Computed values

With DFT (r2SCAN), we obtain for TiSi₄C₅ [Cm] a cell parameter a of 10.40 Å, a cell parameter along the b axis of 3.117 Å and a cell length c of 7.706 Å.